Simulation summary

NbS2H (R3m) by rev-vdW-DF2 → C13 10.40 GPa, C33 44.69 GPa, C44 13.89 GPa, Hill-averaged Poisson ratio 0.236
zinc blende ZnS (F-43m, #216), -1% [001] uniaxial strain by r2SCAN+D4 → strain energy Es 0.353 meV per atom, uniaxial stress (+ tensile, − compressive) -0.578 GPa
La2Fe2MnRhSi4 (C222) by PET-OMat-S (machine-learned potential) → ΔHf -0.70 eV per atom
Be5Pt (F-43m, #216), biaxially strained by -3.6% in the (001) plane by HSE12 → calculated energy band gap 0.41 eV
orthorhombic LaYO3 (Pnma, #62), pressurized to 3 GPa by r2SCAN+D3(BJ)-ATM → static dielectric constant ε0 35.3; vs experimental value: LaYO3 (Pnma): static permittivity 29 (film, La2O3 and Y2O3 combined 1:1)
CdBiS2I (C2/m, #12), at the lattice parameters of MgBiS2I by DD-r2SCANH → calculated energy band gap 2.62 eV
Sn3Ge7 (R3m, #160) by r2SCAN+rVV10 → ΔHf 0.09 eV per atom
CoBi2O6 (P-31m, #162) by GGA-PBEsol (remark: doubtful: the cells may be in different spin or electronic states, so their differences needn't come from the stated change) → highest spin magnetic moment among all atomic sites 1.958 μB
Al3P2As (I-4m2, #119), pressurized to 3 GPa by TASK → calculated Eg (direct) 2.762 eV
Ti6PdPt (Pm-3, #200), biaxially strained by +2.25% in the (110) plane by HISS → calculated energy band gap 0.00 eV
In3GaS4 (Pm, #6) by rSCAN → calculated energy band gap 1.51 eV
Mg2CdZnTe4 (P-4m2, #115), +3% biaxial (110) strain at constant perpendicular cell length by LDA+U (remark: doubtful) → static dielectric constant ε0 10.2
GaAlIn2Sb4 (Cm, #8) by GGA-PBEsol → minimum optical phonon frequency ω_min at the Γ point (imaginary modes negative) 33.59 1/cm
TaMo2 (Cmcm, #63), at the lattice parameters of WMo2 by SCAN → calculated energy band gap 0.00 eV
BaRh3Sn2 (P6/mmm, #191) by SevenNet-0 (machine-learned potential) → ΔHf -0.60 eV per atom
ZnO2 (Pa-3, #205), biaxially strained by +1% in the (001) plane by AM05 → strain energy Es 1.577 meV per atom, average in-plane stress (tensile positive) 2.448 GPa